First-principles data

Crystal & Symmetry & Case & Method & Result \\
\hline
BiSc(BO$_3$)$_2$ & No. 148 & negative charge carriers (e⁻) & r2SCAN + SOC & thermoelectric power at 600 K and a carrier density of 1e+18 cm⁻³ -746 μV/K; thermoelectric power at 600 K and a carrier density of 1e+19 cm⁻³ -548 μV/K; thermoelectric power at 600 K and a carrier density of 1e+20 cm⁻³ -351 μV/K; thermoelectric power at 600 K and a carrier density of 1e+21 cm⁻³ -165 μV/K \\
TaS3 & C2/m & at 600 K & r2SCAN+rVV10 & 50% thermal conductivity accumulation frequency 51 cm-1; 90% thermal conductivity accumulation frequency 133 cm-1 \\
Sr$_2$ScTaO$_6$ & No. 12 & - & r2SCAN meta-GGA & static relative permittivity 34.3 \\
BaAg2HfF8 & P2/m & - & HSE06 hybrid DFT & electronic dielectric constant 2.37; index of refraction (n) 1.54; birefringence 0.030; optical reflectivity at photon energies below E$_g$ 0.045; electronic polarizability α$_e$ 14.6 Å³ per formula unit \\